DFT results

Task: estimate the harmonic transition-state theory on optB88-vdW//rev-vdW-DF2 result for CH3C(CH3)NH2* dissociation to CH3C(CH3)NH* + H* at the (111) surface of rhodium (remark: the same calculation in rev-vdW-DF2 missed its lab check on barriers).
Answer: log10 of the forward rate constant in s⁻¹ (200 °C) 1.0, log10 of the forward rate constant in s⁻¹ (300 °C) 3.1, log10 of the forward rate constant in s⁻¹ (400 °C) 4.6 and log10 of the backward rate constant in s⁻¹ (300 °C, per site at unit coverages) 2.0

Task: estimate the harmonic transition-state theory on rev-vdW-DF2 result for the splitting of surface-bound (CH3)3CNH into surface-bound (CH3)3CN and one hydrogen adatom on the (001) face of beta-Mo2N terminated by molybdenum and nitrogen (remark: this method missed its lab check on barriers).
Answer: log10 of the forward rate constant in s⁻¹ (200 °C) 5.2, log10 of the forward rate constant in s⁻¹ (300 °C) 6.7, log10 of the forward rate constant in s⁻¹ (400 °C) 7.7 and log10 of the backward rate constant in s⁻¹ (300 °C, per site at unit coverages) 1.3

Q: What does harmonic transition-state theory on RPBE//rev-vdW-DF2 give for the elementary step HCHO* → HCO* + H* at the Al/Co-terminated (110) surface of CoAl?
A: The log10 of the forward rate constant in s⁻¹ (200 °C) is 13.0, the log10 of the forward rate constant in s⁻¹ (300 °C) is 13.1, the log10 of the forward rate constant in s⁻¹ (400 °C) is 13.1, the log10 of the backward rate constant in s⁻¹ (300 °C, per site at unit coverages) is 7.7 and the log10 of the reaction probability per collision from the gas (300 °C) is 0.0.

Q: What does harmonic transition-state theory on RPBE//rev-vdW-DF2 give for the elementary step CH3OH* → CH2OH* + H* at the Al/Sc-terminated (111) surface of Al3Sc?
A: The log10 of the forward rate constant in s⁻¹ (200 °C) is -3.6, the log10 of the forward rate constant in s⁻¹ (300 °C) is -0.9, the log10 of the forward rate constant in s⁻¹ (400 °C) is 1.0, the log10 of the backward rate constant in s⁻¹ (300 °C, per site at unit coverages) is 2.4 and the log10 of the reaction probability per collision from the gas (300 °C) is -13.4.

Task: estimate the harmonic transition-state theory on RPBE//rev-vdW-DF2 result for the elementary step AlH(CH3)Cl* → AlH(CH3)* + Cl* at the Al/Ir-terminated (110) surface of IrAl (remark: a bond is so stretched that an adsorbate may be little more than its pieces).
Answer: log10 of the forward rate constant in s⁻¹ (200 °C) 9.2, log10 of the forward rate constant in s⁻¹ (300 °C) 9.8, log10 of the forward rate constant in s⁻¹ (400 °C) 10.2 and log10 of the backward rate constant in s⁻¹ (300 °C, per site at unit coverages) 11.5

Task: estimate the harmonic transition-state theory on r2SCAN+rVV10//rev-vdW-DF2 result for the elementary step RhH(PF3)4* → Rh(PF3)4* + H* at the Al/Rh-terminated (110) surface of RhAl (remark: the same calculation in rev-vdW-DF2 missed its lab check on barriers; further bonds break past the saddle).
Answer: log10 of the forward rate constant in s⁻¹ (200 °C) 12.5, log10 of the forward rate constant in s⁻¹ (300 °C) 12.5, log10 of the forward rate constant in s⁻¹ (400 °C) 12.5, log10 of the backward rate constant in s⁻¹ (300 °C, per site at unit coverages) -2.2 and log10 of the reaction probability per collision from the gas (300 °C) -0.1

Task: estimate the harmonic transition-state theory on optB88-vdW//rev-vdW-DF2 result for the reaction cyclo[CCH(O)CH2CH2CCHCH2CH2]* + O* → cyclo[CCH(O)CH2CH2CCHCH2CH]* + OH* on Ir(111) (remark: the same calculation in rev-vdW-DF2 missed its lab check on barriers).
Answer: log10 of the forward rate constant in s⁻¹ (200 °C, per site at unit coverages) 3.5, log10 of the forward rate constant in s⁻¹ (300 °C, per site at unit coverages) 5.2, log10 of the forward rate constant in s⁻¹ (400 °C, per site at unit coverages) 6.4 and log10 of the backward rate constant in s⁻¹ (300 °C, per site at unit coverages) 2.2

Task: estimate the harmonic transition-state theory on RPBE//rev-vdW-DF2 result for CH3C(CH2)(CH3)N_ads → CH3C(CH2)CH3_ads + N_ads on silicon-terminated Mo3Si(110).
Answer: log10 of the forward rate constant in s⁻¹ (200 °C) 5.3, log10 of the forward rate constant in s⁻¹ (300 °C) 6.9, log10 of the forward rate constant in s⁻¹ (400 °C) 8.0 and log10 of the backward rate constant in s⁻¹ (300 °C, per site at unit coverages) 10.9